[PBEsol on HSE06 geometries] wurtzite aluminum nitride, Mn atom occupying an Al lattice site, charge 0, spin 2, about C3v symmetry, nucleus: Al with 4 N at 1.88 to 1.91 Å, 3.09 Å from the atom with the most spin, mean of 3 alike: quadrupole coupling eQVzz/h of ²⁷Al = -2.53 MHz, net spin on the atom (in its Voronoi cell) = 0.011 electrons
[HSE06] corundum (aluminum oxide), Ca atom occupying an Al lattice site adjacent to a Ge atom occupying an Al lattice site, charge +1, spin 1/2, about C1 symmetry, nucleus: Al with 6 O at 1.80 to 2.01 Å, 1.99 Å from the atom with the most spin (remark: the sign means little, as η is near 1): quadrupole coupling eQVzz/h of ²⁷Al = -3.98 MHz, field-gradient asymmetry η = 0.94